1. tetragonal SrIr2Si2 (space group P4/nmm, No. 129): r²SCAN N_4d(EF) of Sr in states/(eV·Sr atom) 0.35, N_5d(EF) of Ir in states/(eV·Ir atom) 0.37, N_3p(EF) of Si in states/(eV·Si atom) 0.32
2. Sc2PtSn2 (space group C2/m): r²SCAN N_3d(EF) of Sc in states/(eV·Sc atom) 1.07, N_5d(EF) of Pt in states/(eV·Pt atom) 0.22, N_5s(EF) of Sn in states/(eV·Sn atom) 0.025, N_5p(EF) of Sn in states/(eV·Sn atom) 0.33
3. monoclinic Sr2TiIrO6 (space group C2/m, No. 12): r²SCAN N_4d(EF) of Sr in states/(eV·Sr atom) 0.035, N_3d(EF) of Ti in states/(eV·Ti atom) 0.049, N_5d(EF) of Ir in states/(eV·Ir atom) 1.53, N_2p(EF) of O in states/(eV·O atom) 0.19
4. tetragonal Ti2CoNi (space group P4/mmm, No. 123): r²SCAN N_3d(EF) of Ti in states/(eV·Ti atom) 0.99, N_3d(EF) of Co in states/(eV·Co atom) 0.21, N_3d(EF) of Ni in states/(eV·Ni atom) 0.59
5. monoclinic La4Rh2Cu (space group Cm, No. 8): r²SCAN N_5d(EF) of La in states/(eV·La atom) 0.89, N_4f(EF) of La in states/(eV·La atom) 0.075, N_4d(EF) of Rh in states/(eV·Rh atom) 0.17, N_3d(EF) of Cu in states/(eV·Cu atom) 0.059
6. orthorhombic NaTeBr4 (space group Cccm, No. 66): r2SCAN+rVV10 N_5s(EF) of Te in states/(eV·Te atom) 0.018, N_5p(EF) of Te in states/(eV·Te atom) 0.40, N_4p(EF) of Br in states/(eV·Br atom) 0.069
7. La2Pd4AlGe3 (space group P-4m2): r²SCAN N_5d(EF) of La in states/(eV·La atom) 0.85, N_4f(EF) of La in states/(eV·La atom) 0.084, N_4d(EF) of Pd in states/(eV·Pd atom) 0.31, N_3p(EF) of Al in states/(eV·Al atom) 0.57, N_4s(EF) of Ge in states/(eV·Ge atom) 0.026, N_4p(EF) of Ge in states/(eV·Ge atom) 0.54
8. orthorhombic Mn3Fe2RhAs3 (space group Amm2, No. 38): r²SCAN N_3d(EF) of Mn in states/(eV·Mn atom) 0.30, N_3d(EF) of Fe in states/(eV·Fe atom) 0.53, N_4d(EF) of Rh in states/(eV·Rh atom) 0.39, N_4s(EF) of As in states/(eV·As atom) 0.034, N_4p(EF) of As in states/(eV·As atom) 0.23
9. orthorhombic CaMnSb3 (space group Pbcm, No. 57): r²SCAN N_3d(EF) of Ca in states/(eV·Ca atom) 0.22, N_3d(EF) of Mn in states/(eV·Mn atom) 0.17, N_5s(EF) of Sb in states/(eV·Sb atom) 0.015, N_5p(EF) of Sb in states/(eV·Sb atom) 0.22
10. hexagonal Zr6AlSb2 (space group P-62m, No. 189): r²SCAN N_4d(EF) of Zr in states/(eV·Zr atom) 0.40, N_3p(EF) of Al in states/(eV·Al atom) 0.071, N_5s(EF) of Sb in states/(eV·Sb atom) 0.001, N_5p(EF) of Sb in states/(eV·Sb atom) 0.060
11. orthorhombic IrB (space group Cmcm, No. 63): r²SCAN N_5d(EF) of Ir in states/(eV·Ir atom) 0.13, N_2p(EF) of B in states/(eV·B atom) 0.052
12. rhombohedral Sm2Rh3Ge (space group R-3m, No. 166): r²SCAN N_5d(EF) of Sm in states/(eV·Sm atom) 0.45, N_4d(EF) of Rh in states/(eV·Rh atom) 0.41, N_4s(EF) of Ge in states/(eV·Ge atom) 0.046, N_4p(EF) of Ge in states/(eV·Ge atom) 0.40
13. orthorhombic Ba2NiAu (space group Amm2, No. 38): r²SCAN N_5d(EF) of Ba in states/(eV·Ba atom) 0.66, N_3d(EF) of Ni in states/(eV·Ni atom) 0.50, N_5d(EF) of Au in states/(eV·Au atom) 0.058
14. tetragonal AgMgSe2 (space group P4/mmm, No. 123): r²SCAN N_4d(EF) of Ag in states/(eV·Ag atom) 0.22, N_4p(EF) of Se in states/(eV·Se atom) 0.45
15. orthorhombic Co6ZnIn5 (space group Cmmm, No. 65): r²SCAN N_3d(EF) of Co in states/(eV·Co atom) 0.54, N_3d(EF) of Zn in states/(eV·Zn atom) 0.012, N_5s(EF) of In in states/(eV·In atom) 0.011, N_5p(EF) of In in states/(eV·In atom) 0.10
16. tetragonal CaV2Ru3 (space group P4/mmm, No. 123): r²SCAN N_3d(EF) of Ca in states/(eV·Ca atom) 0.46, N_3d(EF) of V in states/(eV·V atom) 0.81, N_4d(EF) of Ru in states/(eV·Ru atom) 0.43
17. tetragonal MgTa3Ru4 (space group I4/mmm, No. 139): r²SCAN N_5d(EF) of Ta in states/(eV·Ta atom) 0.45, N_4d(EF) of Ru in states/(eV·Ru atom) 0.49
18. tetragonal HfCuAs2 (space group P4/nmm, No. 129): r²SCAN N_5d(EF) of Hf in states/(eV·Hf atom) 0.84, N_3d(EF) of Cu in states/(eV·Cu atom) 0.066, N_4s(EF) of As in states/(eV·As atom) 0.035, N_4p(EF) of As in states/(eV·As atom) 0.15
19. rhombohedral Sc5PTe4 (space group R-3m, No. 166): r²SCAN N_3d(EF) of Sc in states/(eV·Sc atom) 1.08, N_3p(EF) of P in states/(eV·P atom) 0.047, N_5s(EF) of Te in states/(eV·Te atom) 0.006, N_5p(EF) of Te in states/(eV·Te atom) 0.072
20. rhombohedral NbCo2Ni (space group R-3m, No. 166): r²SCAN N_4d(EF) of Nb in states/(eV·Nb atom) 0.19, N_3d(EF) of Co in states/(eV·Co atom) 0.51, N_3d(EF) of Ni in states/(eV·Ni atom) 0.48
21. monoclinic AgRu(PO4)2 (space group C2/m, No. 12): r²SCAN N_4d(EF) of Ag in states/(eV·Ag atom) 0.34, N_4d(EF) of Ru in states/(eV·Ru atom) 0.44, N_3p(EF) of P in states/(eV·P atom) 0.007, N_2p(EF) of O in states/(eV·O atom) 0.046
22. orthorhombic Pt5In (space group Cmmm, No. 65): r²SCAN N_5d(EF) of Pt in states/(eV·Pt atom) 1.06, N_5s(EF) of In in states/(eV·In atom) 0.092, N_5p(EF) of In in states/(eV·In atom) 0.12
23. La2Rh5Cu2Sb (space group P4/mbm): r²SCAN N_5d(EF) of La in states/(eV·La atom) 0.26, N_4f(EF) of La in states/(eV·La atom) 0.052, N_4d(EF) of Rh in states/(eV·Rh atom) 0.87, N_3d(EF) of Cu in states/(eV·Cu atom) 0.28, N_5s(EF) of Sb in states/(eV·Sb atom) 0.048, N_5p(EF) of Sb in states/(eV·Sb atom) 0.48
24. BaBr3 (space group P21/m): r2SCAN+rVV10 N_5d(EF) of Ba in states/(eV·Ba atom) 0.004, N_4p(EF) of Br in states/(eV·Br atom) 0.14